Calculated properties

(001)-oriented Y2GeAs surface (Cmcm, no. 63), t_film = 6.0 Å by PET-OMAD-S (machine-learned potential) → surface energy 1.27 J/m2
(010)-oriented Cd2MgS3 surface (Cmc2_1, no. 36), t_film = 3.5 Å by DFT-r2SCAN → surface energy 0.40 J/m2
(010)-oriented Cd4S3Te surface (Cm, no. 8), t_film = 8.5 Å by r²SCAN+rVV10 → surface energy 0.42 J/m2
(100)-oriented Mg5STe4 surface (I-4m2, no. 119), t_film = 9.0 Å by DFT-PBEsol (remark: doubtful: the cells may differ in a second way, such as a distortion that only some of them made, so their differences needn't come from the stated change) → surface energy 0.38 J/m2
(100)-oriented Cr2Sc2CSi2 surface (C2/m, no. 12), t_film = 12.7 Å by DFT (LDA) (remark: doubtful: it includes the strain energy of another functional's geometry) → surface energy 3.11 J/m2
Zr3Ni2Si4 (C2/m), (110) surface, 10.8 Å film by HSE12s (remark: doubtful: it includes the strain energy of another functional's geometry) → surface energy 1.98 J/m2
(10-10)-oriented MoVSi surface (P-62m, no. 189), t_film = 5.7 Å by DFT-PBEsol → surface energy 2.79 J/m2
(100)-oriented NiCo2TiSi2 surface (Pmn2_1, no. 31), t_film = 7.2 Å by DFT-r2SCAN → surface energy 2.42 J/m2
(001)-oriented RhSbS surface (P2_13, no. 198), t_film = 9.0 Å by DFT-HSE06 → surface energy 1.08 J/m2
Cd3SSeTe (Cc), (010) surface, 3.8 Å film by DFT-PBEsol → surface energy 0.25 J/m2
Co2NiCu (P3m1), (11-20) surface, 7.4 Å film by EAM (force field) → surface energy 2.05 J/m2
(001)-oriented InAuTe2 surface (I-42m, no. 121), t_film = 13.8 Å by DFT-PBEsol → surface energy 0.09 J/m2
PdSn (Pnma), (110) surface, 5.0 Å film by DFT-PBEsol → surface energy 1.09 J/m2
(100)-oriented Au2Pd6Zr surface (C2/m, no. 12), t_film = 16.8 Å by BLYP (remark: doubtful: it includes the strain energy of another functional's geometry) → surface energy 1.02 J/m2
IrIn (C2/m), (010) surface, 6.7 Å film by PET-MAD-S 1.6 (machine-learned potential) → surface energy 1.31 J/m2
(010)-oriented Sn2AgNi3Sb surface (Cm, no. 8), t_film = 4.1 Å by DFT (LDA) (remark: doubtful: it includes the strain energy of another functional's geometry) → surface energy 1.20 J/m2
(001)-oriented Ni4ZrP2 surface (P4_2/mnm, no. 136), t_film = 3.5 Å by DFT-r2SCAN → surface energy 2.06 J/m2
(110)-oriented GaIn2As3 surface (C222_1, no. 20), t_film = 5.7 Å by DFT-r2SCAN (remark: doubtful: it includes the strain energy of another functional's geometry) → surface energy 0.75 J/m2
(0001)-oriented Al4Pt2Ru surface (R-3m, no. 166), t_film = 13.7 Å by HSE12s+SOC (remark: doubtful: it includes the strain energy of another functional's geometry) → surface energy 1.67 J/m2
(110)-oriented RhMnTiHf surface (P4mm, no. 99), t_film = 8.7 Å by DFT-PBEsol → surface energy 2.47 J/m2
(11-20)-oriented HgLiCsF6 surface (P312, no. 149), t_film = 8.2 Å by DFT (LDA) (remark: doubtful: it includes the strain energy of another functional's geometry) → surface energy 0.37 J/m2
VPd3Cu2 (P4/mmm), (110) surface, 11.6 Å film by DFT-HSE06 (remark: doubtful: it includes the strain energy of another functional's geometry) → surface energy 1.57 J/m2
(010)-oriented AlLa2Si surface (Pmc2_1, no. 26), t_film = 6.1 Å by DFT (LDA) (remark: doubtful: it includes the strain energy of another functional's geometry) → surface energy 1.16 J/m2
FeNiCu2 (P4mm), (110) surface, 7.1 Å film by rMS-RPBEl (remark: doubtful: it includes the strain energy of another functional's geometry) → surface energy 1.94 J/m2
(110)-oriented Pd4P surface (I4_1/a, no. 88), t_film = 7.2 Å by DFT (LDA) (remark: doubtful: it includes the strain energy of another functional's geometry) → surface energy 1.70 J/m2
(11-20)-oriented PdSrSb surface (P6_3/mmc, no. 194), t_film = 6.7 Å by DFT-PBEsol → surface energy 1.01 J/m2
(10-10)-oriented Pd6SiSb2 surface (P-62m, no. 189), t_film = 18.1 Å by DFT-PBEsol → surface energy 0.97 J/m2
(001)-oriented TiTa2O6 surface (P4_2/mnm, no. 136), t_film = 8.9 Å by DFT-PBEsol → surface energy 1.52 J/m2
(010)-oriented Au3LaAs2 surface (P-1, no. 2), t_film = 14.1 Å by PET-OMAD-S (machine-learned potential) (remark: doubtful) → surface energy 0.38 J/m2
(0001)-oriented BiGa3 surface (P6_3/mmc, no. 194), t_film = 9.2 Å by DFT (LDA) (remark: doubtful: it includes the strain energy of another functional's geometry) → surface energy 0.53 J/m2
(110)-oriented Al4NiPtRu2 surface (P4mm, no. 99), t_film = 4.3 Å by DFT-HSE06 (remark: doubtful: it includes the strain energy of another functional's geometry) → surface energy 2.15 J/m2
(11-20)-oriented AlAu2Ca surface (R-3m, no. 166), t_film = 6.7 Å by SG4 (remark: doubtful: it includes the strain energy of another functional's geometry) → surface energy 1.01 J/m2